Calculated properties

Within r2SCAN, Ho₈CoIn₃ intermetallic [P6₃mc] is found to have an elastic stiffness constant C11 of 107 GPa, an elastic stiffness constant C12 of 41.3 GPa, an elastic stiffness constant C13 of 38.2 GPa, an elastic stiffness constant C33 of 76.2 GPa and an elastic stiffness constant C44 of 42.2 GPa. Sc₈CP₃S₄ [R3̄m] was studied in r2SCAN, where its elastic stiffness constant C11 equals 210 GPa, its elastic stiffness constant C12 equals 54.3 GPa, its elastic stiffness constant C13 equals 62.8 GPa, its elastic stiffness constant C33 equals 191 GPa, its elastic stiffness constant C44 equals 85.5 GPa and its elastic stiffness constant C14 equals -14.9 GPa. Within r2SCAN, Ti₈MnGe₂ (titanium manganese germanide) [Immm] is found to have an elastic stiffness constant C11 of 234 GPa, an elastic stiffness constant C12 of 74.3 GPa, an elastic stiffness constant C13 of 80.9 GPa, an elastic stiffness constant C22 of 206 GPa, an elastic stiffness constant C23 of 75.7 GPa and an elastic stiffness constant C33 of 208 GPa. RuTe2 [Pa-3] was studied in r2SCAN, where its elastic stiffness constant C11 equals 264 GPa, its elastic stiffness constant C12 equals 47.6 GPa and its elastic stiffness constant C44 equals 72.6 GPa. Ti₄IrS₈ (titanium iridium sulfide) [C2/m] was studied in r2SCAN, where its elastic stiffness constant C44 equals 61.7 GPa, its elastic stiffness constant C55 equals 51.0 GPa, its elastic stiffness constant C66 equals 57.5 GPa, its elastic stiffness constant C15 equals 2.0 GPa, its elastic stiffness constant C25 equals -8.5 GPa and its elastic stiffness constant C35 equals 7.5 GPa. Within r2SCAN, LaY₂Ga₆ intermetallic [P6/mmm] is found to have an elastic stiffness constant C11 of 186 GPa, an elastic stiffness constant C12 of 51.4 GPa, an elastic stiffness constant C13 of 32.0 GPa, an elastic stiffness constant C33 of 125 GPa and an elastic stiffness constant C44 of 56.9 GPa. SbNSe [P2₁/c] was studied in r2SCAN+rVV10, where its elastic stiffness constant C44 equals 16.9 GPa, its elastic stiffness constant C55 equals 3.2 GPa, its elastic stiffness constant C66 equals 1.3 GPa, its elastic stiffness constant C15 equals 0.8 GPa, its elastic stiffness constant C25 equals -2.2 GPa and its elastic stiffness constant C35 equals -3.3 GPa. Ag₂SiSe₃ [P2₁/c] was studied in r2SCAN, where its elastic stiffness constant C44 equals 14.5 GPa, its elastic stiffness constant C55 equals 14.3 GPa, its elastic stiffness constant C66 equals 12.7 GPa, its elastic stiffness constant C15 equals 0.8 GPa, its elastic stiffness constant C25 equals 5.4 GPa and its elastic stiffness constant C35 equals 1.6 GPa. Within r2SCAN, Zr5VAu2 [P-4m2] is found to have an elastic stiffness constant C11 of 234 GPa, an elastic stiffness constant C12 of 84.0 GPa, an elastic stiffness constant C13 of 65.8 GPa, an elastic stiffness constant C33 of 233 GPa, an elastic stiffness constant C44 of 50.9 GPa and an elastic stiffness constant C66 of 52.6 GPa. Within r2SCAN, LaTeF [P6̄m2] is found to have an elastic stiffness constant C11 of 134 GPa, an elastic stiffness constant C12 of 65.0 GPa, an elastic stiffness constant C13 of 36.6 GPa, an elastic stiffness constant C33 of 123 GPa and an elastic stiffness constant C44 of 38.7 GPa. Sc₈InS₄ (scandium indium sulfide) [I4/m] was studied in r2SCAN, where its elastic stiffness constant C16 equals 15.8 GPa. YCr₂MoO₆ (yttrium chromium molybdenum oxide) [R3] was studied in r2SCAN+U, where its elastic stiffness constant C11 equals 319 GPa, its elastic stiffness constant C12 equals 168 GPa, its elastic stiffness constant C13 equals 132 GPa, its elastic stiffness constant C33 equals 214 GPa, its elastic stiffness constant C44 equals 101 GPa and its elastic stiffness constant C14 equals -8.3 GPa. Mo₃AlB₄ (molybdenum aluminum boride) [Pmmm] was studied in r2SCAN, where its elastic stiffness constant C44 equals 157 GPa, its elastic stiffness constant C55 equals 164 GPa and its elastic stiffness constant C66 equals 187 GPa. Mg₃TiRh₄ intermetallic [P4/mmm] was studied in r2SCAN, where its elastic stiffness constant C11 equals 256 GPa, its elastic stiffness constant C12 equals 98.4 GPa, its elastic stiffness constant C13 equals 101 GPa, its elastic stiffness constant C33 equals 227 GPa, its elastic stiffness constant C44 equals 77.6 GPa and its elastic stiffness constant C66 equals 74.4 GPa. BaYPt₂Ga₂ intermetallic [P3̄m1] was studied in r2SCAN, where its elastic stiffness constant C11 equals 134 GPa, its elastic stiffness constant C12 equals 76.5 GPa, its elastic stiffness constant C13 equals 58.0 GPa, its elastic stiffness constant C33 equals 84.6 GPa, its elastic stiffness constant C44 equals 18.7 GPa and its elastic stiffness constant C14 equals 2.4 GPa. Eu₂GeS₄ [P2₁] was studied in r2SCAN, where its elastic stiffness constant C46 equals -1.7 GPa.